Calculated properties

* monoclinic CuO in C2/c: Boltzmann equation in r²SCAN+U (remark: without scattering by spins) κ_lat anisotropy (most conductive over least conductive direction) at T = 300 K calculated with r2SCAN+U 2.2, lowest directional κL at 300 K (r²SCAN+U) 31.72 W/(m K), Tr(κph)/3 at 300 K from the phonon Boltzmann equation at the r2SCAN+U level 48.42 W/(m K); vs expt.: thermal conductivity 17.7 W/(m K) (ceramic, 311 K, bulk density 6.76 g/cm3)